Simulation summary

Q: What does r2SCAN+rVV10 give for the Ba-Sr-Bi compound BaSrBi6 (space group P4/mmm)?
A: The magnetic moment is 0.00 μB/atom.